DFT results

With r²SCAN, we obtain for ZrTl2TeO6 (#146) a bulk modulus of 32 GPa. With r²SCAN, we obtain for LuMg7 intermetallic (#215) a volume of 23.5 Å³ per atom. With r2SCANh, we obtain for the radium silver bismuth telluride RaAgBiTe3 (#63) a calculated band gap of 1.76 eV. With r2SCAN+U ΔSCF, we obtain for LaYI2Cl4 (R32) (site: La1) a Stokes shift of Ce³⁺ of 0.47 eV. With r²SCAN, we obtain for a (11-20)-oriented surface of barium niobium oxide Ba4Nb2O9 (#150) a surface energy of 0.77 J/m². Calculations on Ta2Mo2O11 (R-3m) with DD-r2SCANH with spin-orbit coupling yield an excess of the least direct gap over the band gap by DD-r2SCANH of 0.00 eV. Calculations on the cesium indium arsenide CsInAs (#71) with r2SCAN+rVV10 yield a magnetic moment of 0.00 μB per atom. With r2SCAN+rVV10, we obtain for ordered AcTe0.5Se0.5 (#194) a surface energy of the lowest termination of the easiest face of 0.75 J/m². With r2SCAN+rVV10, we obtain for Rb3SbTe4 (#217) a magnetic moment of 0.00 μB per atom. With r2SCAN+rVV10, we obtain for Ca3Rb2Si4Te4O24 (#148) a share of the equilibrium shape on its main form of face of 73 %. Calculations on a (211)-oriented surface of Pt8Zn intermetallic (#139) with r²SCAN yield a work function of 5.14 eV. Calculations on CaBa3NaSiS4 (#82) with HSE yield a calculated least direct gap of 2.23 eV and a calculated band gap with spin-orbit coupling of 2.13 eV. With r2SCAN+U, we obtain for Tl2Ba5Mn5S12O48 (#3) (remark: the magnetic order is undecided) a largest atomic moment of 4.29 μB. With r²SCAN, we obtain for MgThPN (#129) a formation energy of -1.49 eV per atom. Calculations on a (112)-oriented surface of potassium gold oxide K3AuO2 (#72) with r²SCAN yield an ionization energy of 2.29 eV. Calculations on the strontium calcium silver oxide Sr8Ca7AgO16 (#12) with r2SCAN0 yield a magnetic moment of 0.03 μB per atom. With r2SCAN+U+rVV10, we obtain for Mn23V2O50 (R-3) a calculated band gap of 0.90 eV. With r²SCAN, we obtain for Ga3SbAs2 (#36) a density of 5.38 g/cm³, an energy above competing phases of 40 meV/atom and a cohesive energy of 3.13 eV/atom. With r²SCAN, we obtain for the dysprosium protactinium oxide DyPaO4 (#141) (remark: 4f moments left out) a magnetic moment of 0.00 μB per atom. Calculations on the rubidium silver phosphide Rb13Ag2P5 (#194) with HSE yield a calculated least direct gap of 0.98 eV and a calculated band gap with spin-orbit coupling of 0.75 eV. Calculations on the yttrium iridium oxide YIrO5 (#15) with r²SCAN yield a magnetic moment of 0.00 μB per atom. Calculations on BeCu2SiTe4 (#82) with r²SCAN yield an electronic permittivity by r2SCAN of 10.48. Calculations on a (100)-oriented surface of lead ruthenium oxide Pb3Ru3O11 (#201) with r²SCAN yield a surface energy of 0.72 J/m². Calculations on the cobalt copper germanide CoCuGe2 (#4) with r²SCAN yield a formation energy of 0.20 eV per atom. Calculations on kesterite CZSiS with DD-RSH-CAM with spin-orbit coupling yield a calculated band gap of 3.67 eV. When Cu2ZnSiS4 (orthorhombic, wurtzite-derived, Pmn21) is measured, the band gap is 3.04 eV. With r²SCAN, we obtain for the (01-12) surface of ThMo6Se8 (R-3) a surface energy of 0.69 J/m². With r2SCAN+rVV10, we obtain for a (102)-oriented surface of AlCdMgLiTe4 (#82) a surface energy of 0.46 J/m². Calculations on the indium iridium oxide In6IrO12 (#148) with HSE yield a calculated least direct gap of 1.91 eV. Calculations on MoV6Se11S3 (#146) with r2SCAN+rVV10 yield a volume of 19.9 Å³ per atom. Calculations on the titanium tungsten oxide Ti21W2O48 (#16) with r2SCAN+U yield a density of 4.27 g/cm³ and an energy above competing phases of 20 meV/atom. With r2SCAN+rVV10, we obtain for chalcopyrite BeCN2 (#122) a shear modulus of 309 GPa and a Young's modulus of 709 GPa. With r²SCAN, we obtain for a (0001)-oriented surface of nickel gallium germanide Ni3Ga3Ge (#166) (ISPIN = 1) a work function of 4.97 eV.